| formula | space group | case | functional | result | observed |
|---|---|---|---|---|---|
| LiSiBO4 | I-4 | gap: HSE06, wavelength: 589, thickness: 500 | an independent-particle absorption spectrum (r2SCAN+rVV10, shifted to HSE06's gap) | calculated height of the onset of absorption above the band gap 0.56 eV; refractive index at 589 nm 1.60; birefringence at 589 nm 0.002 | - |
| Lu3Al5O12 | Ia-3d | gap: G0W0, wavelength: 193, thickness: 500 | an independent-particle absorption spectrum (r2SCAN, shifted to G0W0's gap) | calculated height of the onset of absorption above the band gap 0.56 eV; refractive index at 193 nm 1.92; birefringence at 193 nm 0.000 | refractive index 1.842 (garnet, single crystal, at 633 nm) |
| melilite-type Ba2MgGe2O7 | - | gap: HSE06, wavelength: 589, thickness: 500 | an independent-particle absorption spectrum (r2SCAN, shifted to HSE06's gap) | calculated height of the onset of absorption above the band gap 0.19 eV; refractive index at 589 nm 1.73; birefringence at 589 nm 0.038 | - |
| Mg2OsH6 | Fm-3m | - | an independent-particle absorption spectrum (r2SCAN, shifted to HSE06's gap) | calculated height of the onset of absorption above the band gap 0.61 eV; birefringence at 589 nm 0.000; refractive index at 589 nm 2.23 | - |
| Y2O2Se | P-3m1 | - | an independent-particle absorption spectrum (r2SCAN, shifted to HSE06's gap) | calculated height of the onset of absorption above the band gap 0.89 eV; birefringence at 589 nm 0.038; refractive index at 589 nm 2.31 | - |
| Cu3TaTe3S | R3m | gap: own, wavelength: 589, thickness: 500 | r2SCAN meta-GGA | calculated height of the onset of absorption above the band gap 0.82 eV; calculated Kane energy of the transition across the least direct gap 0.01 eV; refractive index at 589 nm 3.30; birefringence at 589 nm 0.195 | - |
| Sr3V5O12 | Ia-3d | gap: own, wavelength: 700, thickness: 500 | r2SCAN+U | calculated height of the onset of absorption above the band gap 0.03 eV; calculated Kane energy of the transition across the least direct gap 0.10 eV; refractive index at 700 nm 2.30; birefringence at 700 nm 0.272 | - |
| Cd4BeTe5 | I-4 | gap: HSE06, wavelength: 589, thickness: 30 | an independent-particle absorption spectrum (r2SCAN, shifted to HSE06's gap) | calculated height of the onset of absorption above the band gap 0.04 eV; refractive index at 589 nm 3.06; birefringence at 589 nm 0.021 | - |
| KYGeS4 | P21 | - | an independent-particle absorption spectrum (r2SCAN, shifted to HSE06's gap) | calculated height of the onset of absorption above the band gap 0.17 eV; birefringence at 589 nm 0.127; refractive index at 589 nm 2.26 | - |
| MgHg2Cd2Te5 | I-4m2 | - | an independent-particle absorption spectrum (r2SCAN+rVV10, shifted to G0W0's gap) | calculated height of the onset of absorption above the band gap 0.04 eV; birefringence at 589 nm 0.177; refractive index at 589 nm 3.19 | - |
| MgNi4O8 | R-3m | gap: HSE06, wavelength: 589, thickness: 200 | an independent-particle absorption spectrum (r2SCAN+U, shifted to HSE06's gap) | calculated height of the onset of absorption above the band gap 0.57 eV; refractive index at 589 nm 2.85; birefringence at 589 nm 0.563 | - |
| TiO(SO4) | Pnma | gap: HSE06, wavelength: 589, thickness: 500 | an independent-particle absorption spectrum (r2SCAN, shifted to HSE06's gap) | calculated height of the onset of absorption above the band gap 0.01 eV; refractive index at 589 nm 1.91; birefringence at 589 nm 0.145 | - |
| La3BiO6 | R-3 | gap: HSE06, wavelength: 589, thickness: 500 | an independent-particle absorption spectrum (r2SCAN, shifted to HSE06's gap) | calculated height of the onset of absorption above the band gap 0.16 eV; refractive index at 589 nm 2.15; birefringence at 589 nm 0.028 | - |
| GaCrTeO6 | P42nm | gap: HSE06, wavelength: 589, thickness: 500 | an independent-particle absorption spectrum (r2SCAN+U, shifted to HSE06's gap) | calculated height of the onset of absorption above the band gap 0.70 eV; refractive index at 589 nm 2.07; birefringence at 589 nm 0.127 | - |
| 2H-WTe2 | - | - | an independent-particle absorption spectrum (r2SCAN, shifted to HSE06's gap) | calculated height of the onset of absorption above the band gap 0.26 eV; birefringence at 589 nm 0.876; refractive index at 589 nm 4.48 | - |
| LiGaS2 | Pna21 | gap: G0W0, wavelength: 589, thickness: 500 | an independent-particle absorption spectrum (r2SCAN, shifted to G0W0's gap) | calculated height of the onset of absorption above the band gap 0.05 eV; refractive index at 589 nm 2.14; birefringence at 589 nm 0.017 | - |